DFT results

At the r²SCAN on HSE06 geometries level, a substitutional Co impurity at the Hf site in monoclinic hafnium dioxide (P2_1/c) (charge 0, spin 5/2, about C1 symmetry, nucleus: Hf with 7 O at 2.04 to 2.24 Å, 3.78 Å from the atom with the most spin) (remark: hardly checked against measurements for such a metal; a lower, rearranged state exists; the isotropic part lacks core polarization) shows an isotropic component of the ¹⁷⁷Hf hyperfine tensor of 5.08 MHz and a dipolar ¹⁷⁷Hf hyperfine coupling constant T (A∥ = a_iso + 2T) of 0.55 MHz.